Simulation summary

compound	space group	system	theory	remark	result
Pb/1H-MoS2 free-standing monolayer with one S2 double vacancy, both S atoms of a column removed (one Pb atom)	-	-	RPBE on r²SCAN+rVV10 geometries	not checked against measurements	barrier to pass through the sheet from where it lands 4.98 eV
bare (-111) surface of monoclinic HfO2	-	band of the rock of CH3 bonded to Si (mixed with the antisymmetric Si-C stretch of CH3 bonded to Si; the 2nd highest in wavenumber of 3 such; 2 modes per cell) at the reacting site after the step SiMe3(NMe2) → SiMe3* + NMe2*, computational cell 1.3 nm² in area	r²SCAN+rVV10	such values missed their lab check in r2SCAN+rVV10; the product may have lower forms	harmonic wavenumber (intensity-weighted mean) 753 cm-1; harmonic wavenumber with D in place of H 615 cm-1
a-InGaZnO4 model prepared by cooling at 270 K/ps	-	Ga atom (bonded to 4 O at 1.83 to 1.86 Å), undefected host, quenched structure no. 1	r²SCAN with semicore states	such values missed their lab check; a learned potential made the glass	quadrupole coupling C_Q of ⁷¹Ga 16.8 MHz
V_O defect in the interface region of a-SiO2 on a-InGaZnO4, interface model 2	-	1.3 Å into the amorphous InGaZnO4 from interface 2, total charge 0, reaction: the O vacancy + H2 → 2 H on its cations	r2SCAN	one path at one site in one model; an end point may not be fully relaxed; more than one step, with one saddle converged; the path dips below its start; only H's modes are counted; not checked against measurements	zero-point correction to the forward barrier (with hydrogen) -0.127 eV; zero-point correction to the forward barrier (with deuterium) -0.090 eV; zero-point correction to the reverse barrier (with hydrogen) -0.061 eV; zero-point correction to the reverse barrier (with deuterium) -0.043 eV; zero-point correction to the reaction energy (with hydrogen) -0.066 eV; zero-point correction to the reaction energy (with deuterium) -0.047 eV
model native oxide of W: a-WO3, 4.1 OH nm⁻²	-	reaction [C4H9S]* + MoCl5 → Cl* + [C4H9S]MoCl4 at a full inhibitor layer of butanethiol (bound by BuSH + OH* → C4H9S* + H2O; 4.1 per nm²), 1.46 nm² of surface per supercell	HSE06-D3(BJ)//r²SCAN+rVV10	not checked against measurements; a structure isn't fully relaxed; one patch of a glass that a learned potential made; other bonds change too	reaction energy (from the separated reactants to the adsorbed products) -0.40 eV
B substituting for one Ni atom at a depth of 1.6 Å in Ni/Si-terminated NiSi(010)	-	c > a > b cell setting, B does not stay on the site when relaxed	rev-vdW-DF2	this method missed its lab check on pure metals	substitution energy (B taken from gaseous BH3 minus 3/2 H2, Ni returned to ferromagnetic solid Ni) 1.17 eV; segregation energy (from the like site 5.0 Å deep, negative if this site is favored) -0.61 eV
aqueous half-reaction [Cu(C3H6NO3)(H2O)4]⁺ + e⁻ ⇌ [Cu(C3H6NO3)(H2O)2] + 2 H2O	-	ligand, in any protonation state: L-serinate	ωB97M-V/SMD//B3LYP-D4 with no outer waters and a literature proton hydration energy	this method missed its lab check; the method's mean absolute error on like measurements is 0.49 V; a structure keeps a stray imaginary mode	standard reduction potential vs SHE 0.22 V
gaseous NbF5(AsH3)	-	name: (arsine)pentafluoroniobium	ωB97M-V without VV10//ωB97X-D3(BJ)	not checked against measurements	mean static electronic polarizability 11.1 Å³
elementary step SiHBr* + * → SiBr* + H* on Mo3Si(110) with Si termination	-	-	harmonic transition-state theory on r²SCAN+rVV10//rev-vdW-DF2	the same calculation in rev-vdW-DF2 missed its lab check on barriers	log10 of the forward rate constant in s⁻¹ (200 °C) 11.1; log10 of the forward rate constant in s⁻¹ (300 °C) 11.5; log10 of the forward rate constant in s⁻¹ (400 °C) 11.8
α-quartz SiO2	P3221	As on Si's site next to interstitial H, net spin 1 μB at charge -1 and 0 μB at charge -2, in a metastable form at charge -2	HSE06	it has rearranged away from the named sites; one charge is never the lowest (negative U); the pair isn't bound at some charges; such values missed their lab check	relaxation energy (charge -1, from the geometry of charge -2) 1.73 eV; relaxation energy (charge -2, from the geometry of charge -1) 1.29 eV
a shorted capacitor of wurtzite Al0.67Sc0.33N (0001) between Pt(111) electrodes	-	8 cation planes thick, ordered alloy with zigzag chains of the rarer cation, fcc Pt strained to fit the film, abrupt single-domain model, with 2/3 N added for each outermost cation at its top interface, polarized away from the top interface	LDA on r²SCAN+rVV10 geometries	not checked against measurements; an electrode reconstructed	shift of the top interface's electron barrier from the stoichiometric interface's 0.43 eV
bare NiAl(110) surface	-	surface Ni atom (bonded to 6 Al and 4 Ni, and to Cl of the adsorbate; 0.2 Å below the adsorbate-free surface's top heavy atom; one of 2 alike) beside reacted SOCl2 (split into OS (on Al and Ni) and 2 × Cl (on Al and Ni)), 1.08 nm⁻² coverage	r²SCAN on r²SCAN+rVV10 geometries	other products may be lower	Bader charge of Ni (ground state) -1.40 e; Bader charge of Ni (with the core hole, counting its charge) -0.64 e; range of the initial-state Ni 2p3/2 shifts over the like atoms (highest less lowest) 0.09 eV
clean InAs(111)B-(2×2) surface	-	reaction H2S(g) → SH* + H* (dissociative adsorption) at two atoms of one trimer (bare As and bare As), slab model with a 1.92 nm² lateral cell	RPBE//r²SCAN+rVV10	r2SCAN+rVV10 missed its lab check on barriers; other bonds change too	reverse barrier 0.21 eV
3L MoS2 (AbA/BcB/AbA)	-	stacking sequence read from the bottom up, capital letters denote anions	HSE06 on r²SCAN+rVV10 geometries	not checked against measurements	calculated band gap 1.6 eV
Si–N bond cleavage by F⁻ in the silicon nitride cluster model Si(NH2)(OH)2-NH2 in aqueous solution	-	with 3 extra explicit water molecules and 1 M etchant, via an associative route	PBE0-D3(BJ)/SMD//B3LYP-D4	this method missed its lab check; in ωB97M-V/SMD it lies below a neighboring minimum, so is no barrier from that side	Gibbs energy of the third transition state relative to the separated reactants (H transfer, 25 °C) 27.6 kJ/mol
unsupported 8-cation-layer ZrO2 (100) slab cleaved from the tetragonal P42/nmc phase	-	O exchanged for NH on both surfaces at 1 per 37 Å² each, indexed to lattice parameters 3.6, 3.6 and 5.2 Å	r²SCAN+rVV10	not checked against measurements; it may have no barrier to the lower form; rough, as the bare film leaves this phase; only metastable	energy change from the bare film (per O replaced by NH, taking up NH3 and giving off H2O, negative if favorable) 1.562 eV
stack of amorphous HfO2 on monolayer WS2	-	interface number 1	r²SCAN+rVV10	one small model of the interface; the same calculation in HSE06 missed its lab check	valence band offset (VBM of monolayer WS2 less that of amorphous HfO2) 0.78 eV; conduction band offset (CBM of amorphous HfO2 less that of monolayer WS2) 1.93 eV
gas-phase ion-pair formation e⁻ + CoCl2(PMe3) → CoCl2⁻ + PMe3⁺ + e⁻	-	-	PBE0-D3(BJ)//ωB97X-D3(BJ)	not checked against measurements	thermochemical threshold energy at 0 K 6.60 eV
the reaction MoO2(NH)Cl2* → MoO2(NH)Cl* + Cl* on Mo/N-terminated β-Mo2N(001)	-	-	harmonic transition-state theory on rev-vdW-DF2	this method missed its lab check on barriers; the program warned about an electronic state	log10 of the backward rate constant in s⁻¹ (300 °C, per site at unit coverages) 2.1
gas-phase reaction Hf(N(CH3)2)3Cp → Hf(N(CH3)2)3 + Cp	-	-	a collision-limit estimate on ωB97M-V//PBE0-D3(BJ) with Lindemann falloff	not checked against measurements	log10 of an upper bound on the rate constant in s⁻¹ (300 °C, in 100 Pa of N2) -18.4
one Ta atom on free-standing monolayer 1H-MoS2 with one S vacancy in the upper face	-	where it lands from above, in a periodic sheet of 80 atoms	r²SCAN+rVV10	-	highest filled level relative to the vacuum (on the atom's side) -4.69 eV; lowest empty level relative to the vacuum (on the atom's side) -4.16 eV
gas-phase electron–SFCl collision process yielding the SCl⁺ fragment ion, a neutral F atom and 2 free electrons	-	-	r²SCAN-D4//ωB97X-D3(BJ)	not checked against measurements	thermochemical threshold energy at 0 K 12.95 eV
HfZrO4	Pc	Mn on Hf's site, an ordered alloy, in its lowest form at each charge	r2SCAN	not checked against measurements	relaxation volume (charge -1, Fermi level at the valence band top) -1.8 Å³; relaxation volume (charge -1, Fermi level at the conduction band bottom) -3.9 Å³
Cd-doped GaAs (F-43m, 3.4×10²⁰ cm⁻³, 1.56% of Ga sites substituted)	-	periodically repeated neutral dopants, lattice constants fixed at the undoped r2SCAN values, no SOC	TASK on r²SCAN geometries	the same calculation in HSE06 missed its lab check	rise of the absorption edge 0.223 eV; optical effective mass of the holes 0.410 m_e; unscreened plasma energy 1.07 eV